With r²SCAN molecular dynamics, we obtain for the recoil ejection of NH4 from the surface of rearranged form of amorphous Si3N4 with NH2 and NH, then modified (added HCl: 5.2 per nm²) (kick along the outward normal to the group NH4 as a whole, which has no covalent bonds to the surface and whose N lies 1.01 Å below the highest atom, 1.16 nm² cell at 0 K, one trajectory after a recoil of 5.975 eV) (remark: a learned potential made the glass) a magnetic moment within the NH4's atomic spheres (at 6.73 fs) of 0.00 μB, a magnetic moment within the NH4's atomic spheres (at 13.57 fs) of 0.00 μB, a magnetic moment within the NH4's atomic spheres (at 20.3 fs) of 0.00 μB, a magnetic moment within the NH4's atomic spheres (at 26.74 fs) of 0.00 μB, a magnetic moment within the NH4's atomic spheres (at 34.7 fs) of 0.00 μB and a magnetic moment within the NH4's atomic spheres (at 42.68 fs) of 0.00 μB.